CaAgBi [P63/mmc], r2SCAN structure by LAK + Boltzmann transport with a constant mean free path (remark: not checked against measurements; without dispersion, so weakly bound layers or chains may lie too far apart; its Fermi surface is small, so slight doping could change this greatly) => [ρ(B) − ρ(0)]/ρ(0) (orbital, B ⊥ J, mean of three axes, Bλ = 100 T nm) 5.9 %, [ρ(B) − ρ(0)]/ρ(0) (orbital, B ⊥ J, mean of three axes, Bλ = 1000 T nm) 280 %, longitudinal orbital MR ratio [ρ(B) − ρ(0)]/ρ(0) at Bℓ = 100 T nm, three-axis mean 0.92 %, longitudinal orbital MR ratio [ρ(B) − ρ(0)]/ρ(0) at Bℓ = 1000 T nm, three-axis mean 12 %
bare Ru(0001), reaction C6H15O3Si* + H2O → Si(nPr)(OMe)3 + OH* at a full inhibitor layer of trimethoxy(propyl)silane (bound by Si(nPr)(OMe)3 → SiC6H15O3* + ½ H2; 1.9 per nm²), 1.57 nm² cell by optB88-vdW//r²SCAN+rVV10 (remark: r2SCAN+rVV10 missed its lab check on layers' densities and losses) => activation energy from the adsorbed state 0.97 eV, apparent barrier (transition state vs. separated reactants) 0.68 eV, ΔE_rxn (separated reactants → adsorbed products) -0.65 eV, energy of the separated products relative to the separated reactants 0.59 eV, desorption energy of the gaseous by-product 1.23 eV
Mo [Im-3m], in shear on (110) along [001], other stresses relaxed by DFT (r2SCAN) => true stress in shear at 1.4% strain 1.41 GPa, true stress in shear at 3.5% strain 3.62 GPa, true stress in shear at 7% strain 7.29 GPa, true stress in shear at 10.5% strain 10.6 GPa, true stress in shear at 14% strain 13.7 GPa, true stress in shear at 17.5% strain 16.2 GPa
YRh3Si2 [P6/mmm, no. 191], crystal structure from r2SCAN by HSE06 + Boltzmann transport with a constant relaxation time (remark: the same calculation in r2SCAN missed its lab check on Hall coefficients for a constant mean free path; so anisotropic that a polycrystal's value can lie far from the mean) => ordinary low-field Hall coefficient RH for B ∥ a at 295 K (negative for electrons) 2.34 ×10⁻¹⁰ m³/C, weak-field ordinary Hall constant at 295 K for a c-axis field (positive if hole-like) -7.62 ×10⁻¹⁰ m³/C, ordinary RH at 295 K (low-field limit, directional average, negative if electron-like) -0.978 ×10⁻¹⁰ m³/C
amorphous InGaZnO4 (a-InGaZnO4), O atom (neighbours Ga at 1.90 Å (which has 4 O), Zn at 2.14 Å (4 O), In at 2.18 Å (4 O), Zn at 2.22 Å (4 O); 2.51 Å from the defect) at an O vacancy (charge +2; the missing O was bonded to 1 Ga and 3 Zn; nearest metals Zn at 2.1 Å, Zn at 2.1 Å, Ga at 2.1 Å, Zn at 2.3 Å and Ga at 3.1 Å) by r²SCAN with a full core hole (remark: such values missed their lab check; a learned potential made the glass) => O K-edge onset energy relative to that of the same atom in the defect-free cell 0.15 eV, centre-of-gravity shift of the O K-edge absorption spectrum with respect to the same atom in the defect-free cell -0.41 eV
a-In–Ga–Zn–O with cation ratio In:Ga:Zn = 2:1:1, O atom (bonded to 1 In, 1 Ga and 1 Zn at 1.80 to 2.07 Å), pristine, quenched model 1 by DFT (r2SCAN) (remark: such values missed their lab check; a learned potential made the glass; the sign means little, as η is near 1) => ¹⁷O quadrupolar coupling constant C_Q 4.16 MHz, quadrupolar asymmetry parameter ηQ 0.90
non-polar orthorhombic (Pbcn) HfO2 with Y on 12.5% of the cation sites and F on 6.25% of the anion sites, stress-free, one quasi-random Hf28Y4O60F4 cell by DFT (r2SCAN) (remark: not checked against measurements) => energy relative to the polar o-phase (Pca2_1) 31.3 meV per formula unit
H-transfer step N2H4(ad) + hfac(ad) → NH2NH(ad) + hfacH(ad) on the (211) facet of Rh, Hhfac: hexafluoroacetylacetone (enol), hfac: hexafluoroacetylacetonate by RPBE//rev-vdW-DF2 (remark: a lower minimum lies just before the saddle) => reaction barrier referenced to the separately adsorbed reactants 0.14 eV
gaseous AlH(OMe)⁻, singlet, anion of: hydrido(methoxo)aluminium by ωB97X-D3(BJ) => Hirshfeld charge q(Al) -0.27 e, Hirshfeld partial charge on the terminal hydrogen bound to the central aluminum -0.28 e, charge on the MeO ligand from Hirshfeld population analysis -0.46 e
a-SiO2 (4.1 OH/nm²), loss peak (mostly the antisymmetric deformation of CH3 bonded to N; the lower in wavenumber of 2 such) in the infrared difference spectrum (after less before, reacting groups only, field normal to the surface, 20 cm-1 line width) of the step O-H* + O-Hf(C5H5)(NMe2)2* → (O)2Hf(C5H5)(NMe2)* + HNMe2 (earlier: HfCp(NMe2)3 binds at O-H and loses NMe2 as HNMe2), computational cell 1.5 nm² in area by r²SCAN+rVV10 (remark: such values missed their lab check in r2SCAN+rVV10; one small patch, and a learned potential made the glass; the product may have lower forms) => harmonic normal-mode frequency 1444 cm^-1
Al(Me-amd) adsorbed on Al/Ni-terminated NiAl(110), Me-amd: N,N'-dimethylacetamidinate by optB88-vdW//rev-vdW-DF2 (remark: the same calculation in rev-vdW-DF2 missed its lab check) => formation energy referenced to solid Al and gas-phase CH4, NH3 and H2 2.10 eV
gas-phase reaction cyclo[C(CCH)CHCHCHCHCH] → cyclo[C(CCH)CHCHCCHCH] + H by RPBE//PBE0-D3(BJ) (remark: not checked against measurements) => ΔrH(298 K) 443.0 kJ mol⁻¹